Crystal & Space group & Case & Method & Remark & Result \\
\hline
hydroxylated bixbyite In2O3(111) surface with a bridging OH density of 3.4 nm⁻² & - & reaction O-H* + O-In(NMe2)2* → (O)2In(NMe2)* + HNMe2 (later ligand exchange; following O-H* + In(NMe2)3 → O-In(NMe2)2* + HNMe2; the grafted In is bonded to two O of the surface), surface supercell of 1.78 nm² & HSE06-D3(BJ)//r2SCAN+rVV10 & not checked against measurements & reaction energy (to the separated products, at the best site found) 1.78 eV; reaction energy (to the adsorbed products, before desorption) 0.06 eV \\
Cl on N's site beside Cl on N's site in free-standing monolayer h-BN & - & - & r2SCAN+rVV10 with spin–orbit coupling & the conduction band edge is a weakly bound state; such values missed their lab check & transition level below conduction band (+1/0) 5.69 eV \\
reconstructed amorphous SiO2 with F & - & one impact of a neutral 25 eV Kr atom, normal incidence, impact line 0.56 Å from a F atom 1.4 Å below the top and 0.92 Å from a Si atom 2.3 Å below the top, slab at 0 K & r2SCAN+rVV10 on r2SCAN geometries & not checked against measurements; the slab is thin for this impact; one trajectory, not a mean; a learned potential made the glass & lasting energy change (of the relaxed slab and whatever left it, at rest, over the untouched slab and the free projectile) 3.92 eV \\
low-density a-InGaZnO4 (ρ = 5.53 g/cm³) & - & O atom (bonded to 1 Ga and 3 Zn; 3.85 Å from the defect) at two interstitial H from a split H2 (charge 0; as one H on metal and a hydroxyl; the metals nearest to either H are Zn at 1.7 Å, Zn at 1.7 Å, Zn at 2.3 Å, Ga at 2.4 Å and Ga at 2.6 Å) & r2SCAN & such values missed their lab check; a learned potential made the glass & quadrupole coupling C_Q of ¹⁷O 2.10 MHz; field-gradient asymmetry η 0.36 \\
Pd2Al3 & P-3m1 & D513 structure, in shear on (0001) along [-12-10], other stresses relaxed & r2SCAN & the indices depend on the axes' setting, which may be turned 180° about c from the usual one & true shear stress (at 18.4% shear strain) 10.2 GPa; true shear stress (at 18.8% shear strain) 10.1 GPa; true shear stress (at 19.2% shear strain) 9.76 GPa; true shear stress (at 21% shear strain) 3.22 GPa \\
gas-phase dissociation Ti(SiH3)(NMe2)3 → Ti(SiH3)(NMe2)2 + NMe2 & - & - & r2SCAN-D4//ωB97X-D3(BJ) & not checked against measurements & bond dissociation energy at 0 K 3.56 eV \\
Si(100)-(2×1), with one H on each dimer atom & - & band of the bend of SiH bonded to three Si (the higher in wavenumber of 2 such; one mode per cell) at the reacting site after the step Si-H* + Ir(acac)3 → Si-Ir(acac)2* + Hacac, 1.2 nm² cell & PBEsol & not checked against measurements; the product may have lower forms & infrared intensity (per cell, field normal to the surface) 0.0 km/mol \\
Ga-doped Si3Ge (P-4m2, 0.521% of Si sites substituted, 1.9×10²⁰ cm⁻³) & - & ordered alloy, periodic neutral dopants, site beside 2 Si and 2 Ge, undoped r2SCAN lattice, site symmetry mm2 & r2SCAN & not checked against measurements; another form is close in energy, and other methods may prefer it & change from spin-orbit coupling in the Fermi level's depth in the band (undoped host with as many holes in rigid bands) 0.035 eV \\
hydroxylated α-Al2O3(0001) slab bearing 15.3 bridging OH per square nanometer of surface & - & band of the O-H stretch of weakly hydrogen-bonded OH bonded to two Al (the 2nd highest in wavenumber of 3 such; 2 modes per cell) at the reacting site after the step Ru(dmbd)(CO)3 → Ru(dmbd)(CO)2* + CO (dmbd = 2,3-dimethylbutadiene), simulation cell of 1.4 nm² & r2SCAN+rVV10 & not checked against measurements; the product may have lower forms & infrared intensity (per cell, field normal to the surface) 38 km/mol \\
non-crystalline In–Ga–Zn oxide with [In]:[Ga]:[Zn] = 2:3:1 & - & O atom (neighbours Ga at 1.92 Å (which has 4 O), Zn at 1.98 Å (4 O), In at 2.13 Å (5 O), Ga at 2.17 Å (5 O); 2.05 Å from the defect) at an O vacancy with one H 3.4 Å away (charge 0; as H on metal; the missing O was bonded to 2 In and 2 Ga; the metals nearest to the vacant site are In at 2.2 Å, In at 2.3 Å, Zn at 2.4 Å, In at 2.7 Å and Ga at 3.2 Å) & r2SCAN & a learned potential made the glass; this form is never the stable one in HSE06 & net s spin on the atom (in its PAW sphere) 0.005 electrons; net p spin on the atom (in its PAW sphere) 0.030 electrons \\
freestanding Hf0.5Zr0.5O2 membrane with (110) faces and 6 cation layers, derived from the tetragonal P42/nmc polymorph & - & alternating Hf/Zr planes, 2 Cl substituting for each of 1 O per 26 Å² per side, indexed to a 3.6 × 3.6 × 5.2 Å cell & one-shot HSE06 on r2SCAN+rVV10 orbitals and geometries & not checked against measurements; the film left that phase as it relaxed, and what it became depends on the search; the bare film is only metastable & energy change from the bare film (per O replaced by 2 Cl, taking up HCl and giving off H2O, negative if favorable) -1.955 eV \\
Y dopant on the Hf site at the 180° (010) domain wall in orthorhombic Pca2_1 HfO2 & - & polar layers in register with the tetragonal pattern kept, -2% biaxial strain normal to the polar axis, -1 charge state, defect at non-polar parent-cell coordinates (0, 0, 0), one defect per 52 Å² wall area & r2SCAN on r2SCAN+rVV10 geometries & not checked against measurements; the wall is held partway through a step, so it depends on the defects' spacing; uncorrected for its images' field, which can attract the wall & binding energy to the wall (positive if they attract) 0.129 eV \\
decomposition of SiClI* into SiCl* and I* over Ni/Si-terminated NiSi(010) (lattice constants ordered b < a < c) & - & - & rev-vdW-DF2 & - & Si-I distance in the transition state (breaking bond) 2.97 Å; magnitude of the transition state's imaginary frequency (rigid slab) 153 cm-1; net Bader charge on the adsorbate in the transition state -0.29 e; zero-point correction to the forward barrier -0.02 eV \\
dissociation of adsorbed Ir(cyclo[C(CHCH3)CHCHCHCH]) into adsorbed Ir and adsorbed cyclo[C(CHCH3)CHCHCHCH] on Ir(111) precovered with 3.9 N per square nanometre & - & A = 1.03 nm² & harmonic transition-state theory on RPBE//rev-vdW-DF2 & DFT didn't follow the whole path & log10 of the forward rate constant in s⁻¹ (200 °C) -17.2; log10 of the forward rate constant in s⁻¹ (300 °C) -12.0; log10 of the forward rate constant in s⁻¹ (400 °C) -8.3; log10 of the backward rate constant in s⁻¹ (300 °C, per site at unit coverages) -4.3 \\
non-crystalline In–Ga–Zn oxide with [In]:[Ga]:[Zn] = 1:1:2 & - & Zn atom (bonded to 5 O; 2.68 Å from the defect) at an O vacancy (charge +2; the missing O was bonded to 4 Zn; nearest metals Zn at 1.9 Å, Zn at 2.2 Å, Zn at 2.4 Å, Zn at 2.7 Å and Zn at 2.9 Å) & LAK on r2SCAN geometries & such values missed their lab check; a learned potential made the glass & quadrupole coupling C_Q of ⁶⁷Zn 15.0 MHz \\
zinc-blende SiGe & F-43m & interstitial manganese atom, an ordered alloy, charge +2, spin 5/2, about Td symmetry, nucleus: Si with 4 Ge at 2.40 Å, 6.07 Å from the atom with the most spin, mean of 12 alike & DD-PBE0 on HSE06 geometries & - & net spin on the atom (in its Voronoi cell) 0.007 electrons \\
lone Cl ad-atom on W(211) & - & - & RPBE & the same calculation in r2SCAN+rVV10 missed its lab check on barriers & hopping diffusion barrier in the easiest direction 0.361 eV; hopping diffusion barrier in the second easiest direction 1.056 eV \\
inward O transport at the tetragonal MoSi2(110) surface terminated by both Mo and Si & - & 3 O adatoms per cell (5.6 per nm²), the least tightly bound one going from its lowest-energy adsorbed state to its lowest-energy absorbed state up to 2.15 Å deep, the rest staying on the surface & RPBE on rescaled rev-vdW-DF2 geometries & not checked against measurements; the saddle leads to a state with another adatom moved & overall barrier (without zero-point energy) 2.09 eV \\
solid Ca2(iPr-guan)4 & - & molecular crystal, space group P-1, 2 formula units per primitive cell, hypothetical packing copied from the Sr analogue & rev-vdW-DF2 & - & density 1.136 g/cm³ \\
diffusion of the pair of substitutional Co and a vacancy on Ni sites along the Σ3 (111)[1-10] symmetric tilt grain boundary in CsCl-type NiAl & - & - & r2SCAN & not checked against measurements & segregation energy from the same defect in bulk NiAl (negative if bound) -0.32 eV \\
oxidative addition Pt(CH3)2(CO)2(g) + Cl2(g) → Pt(CH3)2Cl2(CO)2(g) & - & - & ωB97X-D3(BJ) & - & Cl-Cl distance (broken bond, in the product) 4.65 Å; Cl-Cl Mayer bond order (broken bond, in the product) 0.12; Pt-Cl distance (new bond in the product) 2.32 Å; Pt-Cl Mayer bond order (new bond in the product) 0.80; Hirshfeld charge on the Pt in the product 0.47 e \\
vacancy-compensated In-doped zinc-blende Zn0.67Mg0.33O (In on 12.5% and vacancies on 6.25% of cation sites) & - & zero external stress, random alloy modelled by one Zn23Mg16In6O48 SQS & r2SCAN+rVV10 & - & volume per cation site 23.82 Å³ \\
ScAl & Pm-3m & Ga migration by the vacancy mechanism, on Al's site, paired with a vacancy of Al & RPBE on r2SCAN geometries & not checked against measurements; the whole cell distorts, so it may depend on the cell's size; an upper bound; activation energies built on it missed their lab check & migration barrier (in all three dimensions) 2.42 eV; top of the highest hop in which the guest moves (above the lowest guest-vacancy pair) 2.06 eV \\
surface-bound atomic fluorine on rhodium (110) & - & F at its most stable site, 1.6 atoms/nm² & rev-vdW-DF2 & - & largest displacement of a host atom 0.06 Å; strain energy of the host lattice 0.04 eV \\
reaction in which HF cleaves the Ta–N bond of TaO(OH)2-NHTaO(OH)2, a model fragment of an oxidised tantalum nitride surface, in an aqueous medium & - & 3 extra explicit H2O, [etchant] = 1 M, incoming ligand coordinates to the metal first & ωB97M-V/C-PCM//B3LYP-D4 & this method missed its lab check; the change with temperature is unreliable; the metal has fewer neighbors than in many solids, so may react far more easily than its film; the metal may hold too few waters; ωB97M-V's barriers on metals are below measured ones; forms with a further bridge, which can be much lower, were left out & log10 of the Eyring rate per bond in s⁻¹ (80 °C, 1 mol/L of etchant) 2.6 \\
amorphous In-Ga-Zn oxide (In:Ga:Zn = 1:4:1) & - & O atom (of a hydroxyl; neighbours Ga at 2.03 Å (which has 5 O), In at 2.22 Å (6 O), In at 2.23 Å (5 O); H at 0.963 Å; 0.96 Å from the defect) at interstitial H (charge +1; as a hydroxyl; nearest metals Zn at 2.4 Å, Ga at 2.5 Å, Ga at 2.5 Å, In at 2.7 Å and In at 2.8 Å), 1 eV broadening, energy scale calibrated to ZnO's measured peak & r2SCAN with half a core hole & such values missed their lab check; a learned potential made the glass & onset of the O K-edge absorption (where the cross-section reaches 0.25 Mb) 533.81 eV; centroid of the O K-edge absorption (over 528 to 548 eV) 540.36 eV; peak energy of the O K-edge absorption (1st of 3 peaks) 535.5 eV; peak energy of the O K-edge absorption (2nd of 3 peaks) 537.3 eV; peak energy of the O K-edge absorption (3rd of 3 peaks) 543.3 eV \\
sulfur segregated at the Ru(0001)∥N-terminated WC-type TaN(0001) coincidence interface & - & area per solute 1.01 nm², supercell with 16:13 surface cells, rotation angle 13.9°, in-plane strains in TaN of 2.2% and 2.2% & r2SCAN & not checked against measurements; an idealized interface, with no sites tried inside the TaN; the fracture surfaces are metastable & free-surface segregation energy from a substitutional site in bulk Ru (negative if bound) (solute on the TaN fracture surface) -3.43 eV \\
Sc occupying one Hf site in a monoclinic HfO2(010) stack with Mo(110) top and bottom electrodes and extra O at an areal density of 5.6 nm⁻² & - & in m-HfO2, 3.2 Å from the outermost atomic plane of the electrode at interface 1, coordinated by 7 O, 9.4×10¹³ cm⁻² & LAK & one site in one model; not checked against measurements & formation energy at the electrode's Fermi level (against hcp Sc and hcp Hf) -0.17 eV \\
the first intermediate in the aqueous cleavage of the Si-O bond of Si(OSiH3)(OH)2-OSiH3 (a cluster model of SiO2) by water & - & 4 further explicit waters, in pure water, associative path; at this point: adduct & B3LYP-D4/C-PCM & - & Si-O distance (bond to the leaving group) 1.726 Å \\
free-standing (100) slab of polar orthorhombic (Pca21) HfO2 with 6 cation layers & - & bulk P along [001], NH-substituted surfaces (1 O replaced per 25 Å² on each) & HSE06 on r2SCAN+rVV10 geometries & not checked against measurements; the bare film is only metastable & energy change from the bare film (per O replaced by NH, taking up NH3 and giving off H2O, negative if favorable) 0.981 eV \\
amorphous Ga-Zn oxide (Ga:Zn = 5:1) & - & O atom (bonded to 3 Ga and 1 Zn; 3.72 Å from the defect) at an O vacancy (charge +2; the missing O was bonded to 3 Ga; nearest metals Ga at 1.7 Å, Ga at 2.4 Å, Ga at 2.7 Å, Ga at 2.9 Å and Ga at 3.2 Å) & r2SCAN & such values missed their lab check; a learned potential made the glass & quadrupole coupling C_Q of ¹⁷O 2.72 MHz; field-gradient asymmetry η 0.47 \\
monoclinic Ga2O3 & - & potassium replacing gallium, charge +1, spin 3/2, on the Ga site with 4 O at a mean 1.84 Å, about C1 symmetry, nucleus: Ga with 6 O at 1.93 to 2.09 Å, 1.98 Å from the atom with the most spin & DD-PBE0 on HSE06 geometries & a lower, rearranged state exists; the isotropic part lacks core polarization & isotropic ⁶⁹Ga hyperfine coupling a -28.4 MHz; axial ⁶⁹Ga hyperfine coupling b (A∥ = a + 2b) 0.12 MHz \\